First-principles data

- Heusler SnRh2Mn: PBEsol density of states within about 0.2 eV of the Fermi level 0.495 states/eV per atom, mean Fermi velocity 4.140 10⁵ m/s, spin polarisation near the Fermi level 5.21 %, largest spin moment on one atom 3.718 μB
- CuSn3O4 in P4mm, +1% biaxial strain in the (001) plane, other dimensions held: rev-vdW-DF2 density of states within about 0.2 eV of the Fermi level 0.226 states/eV per atom, energy relative to the unstrained cell 1.815 meV/atom, mean in-plane stress, positive in tension 1.995 GPa
- PtIrGeSi in Pm: AM05 density of states within about 0.2 eV of the Fermi level 0.155 states/eV per atom
- tetragonal CoPtPdMn in P4mm: LDA density of states within about 0.2 eV of the Fermi level 1.487 states/eV per atom, mean Fermi velocity 2.124 10⁵ m/s, spin polarisation near the Fermi level -16.22 %, largest spin moment on one atom 3.033 μB
- hexagonal Ti2CN in P-6m2: r2SCAN density of states within about 0.2 eV of the Fermi level 0.356 states/eV per atom
- trigonal MoSnSe4 in P3m1, cell parameters taken from SnMoS4: r2SCAN (remark: doubtful) density of states within about 0.2 eV of the Fermi level 0.170 states/eV per atom
- orthorhombic Al4MoTi in Amm2, (010) in-plane biaxial strain of +2%, no out-of-plane cell relaxation: PBEsol density of states within about 0.2 eV of the Fermi level 0.667 states/eV per atom, energy relative to the unstrained cell 10.41 meV/atom, mean in-plane stress, positive in tension 5.497 GPa
- orthorhombic Al4NiTi in Amm2, applied [100]–[001] shear of +3%: PBEsol density of states within about 0.2 eV of the Fermi level 0.541 states/eV per atom, energy relative to the unstrained cell 3.776 meV/atom, shear stress 2.805 GPa